Computed values

Ba2CoO4 (P21/c, monoclinic) by r2SCAN+U → bulk modulus 65 GPa
Cd30SnSe22S10 (Cm, monoclinic) by r2SCAN+rVV10 → bulk modulus 51 GPa
VSbO5 (P212121, orthorhombic) by r2SCAN+U → bulk modulus 71 GPa
La2NiSi (P21/m, monoclinic) by DFT-r2SCAN → bulk modulus 66 GPa
Hf2GeN (P63/mmc) by DFT-r2SCAN → bulk modulus 181 GPa
Li2Ru4Ga3 (I4/mmm, tetragonal) by r2SCAN+rVV10 → bulk modulus 83 GPa
Tb6Zr6N11 (C2/m) by DFT-r2SCAN → bulk modulus 192 GPa
Hf2TaC2Sb (P63/mmc, hexagonal) by DFT-r2SCAN → bulk modulus 191 GPa
Sc7Pd39BeSn8Si (Imm2, orthorhombic) by DFT-r2SCAN → bulk modulus 144 GPa
In7Re(BO3)8 (P-1, triclinic) by DFT-r2SCAN → bulk modulus 179 GPa
YAu3Zn2 (Cmmm, orthorhombic) by DFT-r2SCAN → bulk modulus 119 GPa
V4HgC2 (P-3m1, trigonal) by DFT-r2SCAN → bulk modulus 180 GPa
SrLa3Cr2Ru2O12 (P1) by DFT-r2SCAN → bulk modulus 185 GPa
Li5Ti10B24 (P6/mmm, hexagonal) by DFT-r2SCAN → bulk modulus 83 GPa
Ca2Cd15Al2Si6O32 (P-1, triclinic) by DFT-r2SCAN → bulk modulus 113 GPa
K4Ti3Cl10 (P21/c, monoclinic) by r2SCAN+U → bulk modulus 17 GPa
Fe9GaGe2 (P63/mmc, hexagonal) by DFT-r2SCAN → bulk modulus 145 GPa
ZrTaCo4 (F-43m, cubic) by DFT-r2SCAN → bulk modulus 199 GPa
Zn5Te4S (Imm2, orthorhombic) by r2SCAN+rVV10 → bulk modulus 56 GPa
NdMg12 (I4/mmm, tetragonal) by DFT-r2SCAN → bulk modulus 41 GPa
HoIrSi (Pnma) by DFT-r2SCAN → bulk modulus 159 GPa
Ni5CdB4 (C2/m, monoclinic) by DFT-r2SCAN → bulk modulus 201 GPa
W2NiRhB2 (Pmn21, orthorhombic) by DFT-r2SCAN → bulk modulus 334 GPa
Ti7WN8 (P-43m, cubic) by DFT-r2SCAN → bulk modulus 304 GPa